First-principles data

Q: What does PBE give for Al5CuNiPt2(11-20) (P3m1) (6.1 Å film)?
A: The DOS within ~0.2 eV of EF is 0.518 states/eV per atom.

Q: What does LDA give for orthorhombic magnesium germanium nitride(100) (Pna21) (13.9 Å film)?
A: The CBM depth below vacuum is 3.65 eV.

Task: estimate the PET-OMat-S (machine-learned potential) result for ordered SnS0.25Se0.5Te0.25 (Pmmm).
Answer: volume 28.3 Å^3/atom

Q: What does PET-OMAD-S (machine-learned potential) give for a Ga-for-Al substitution (Ga_Al) in Al2CaGe2 (P-3m1) (1 in 12)?
A: The substitution energy E_sub is 0.17 eV.

Task: estimate the PBE result for AgBiOTe(100) (P4/nmm) (4.1 Å film).
Answer: ionisation energy 4.31 eV

Q: What does PET-OMat-S (machine-learned potential) give for a neutral Mg vacancy (site 2 of 2) in Mg2CdHgTe4 (Pm) (32-atom cell, from the pure elements)?
A: The defect formation energy is 3.26 eV.

Q: What does GFN1-xTB (tight binding) give for ordered AlAs0.5P0.5 (P-4m2)?
A: The volume is 21.4 Å^3/atom.

Task: estimate the PET-MAD-S 1.6 (machine-learned potential) result for CuPt-ordered InP0.5As0.5(11-20) (8.4 Å film).
Answer: specific surface energy 0.63 J/m^2

Task: estimate the r²SCAN result for CdMg5O6(100) (C2/m) (13.9 Å film).
Answer: ionisation energy 4.58 eV

Task: estimate the PET-OMat-S+D3(BJ) (machine-learned potential) result for S4SnZr (P2/m).
Answer: compression modulus 40 GPa

Q: What does PBE0 give for ordered KSn0.5Ge0.5Sb (P3m1)?
A: The computed largest energy gap near the Fermi level is 1.004 eV and the computed gap between the highest occupied and lowest unoccupied levels is 1.004 eV.

Task: estimate the LDA result for a (100)-oriented film of ordered W0.5Mo0.5GeSi (about 8 Å thick (on the ordered crystal's own axes), with Hf for the outermost Ge).
Answer: computed band gap Eg 0.00 eV